First-principles data

intermetallic Mn3Fe4 in R3m, #160 by r2SCAN meta-GGA (remark: not the ground state) → lattice constant a 2.641 Å, lattice constant c 44.46 Å
Sr3Au2Sn in P4/mmm, (101) surface, 14.4 Å film by r2SCAN+SOC → work function 3.13 eV
Si6CGe5 in C222, #21, neutral Si vacancy (V(Si)) (next to 1 C), 24-atom cell, from the pure elements by SCAN (remark: doubtful: it includes the strain energy of another functional's geometry) → defect formation energy 2.15 eV
monoclinic zinc diarsenide, Sb substituting for Zn (Sb(Zn)) (site 2 of 2), 1 in 8 by DFT (PBEsol) (remark: doubtful) → substitution energy 1.68 eV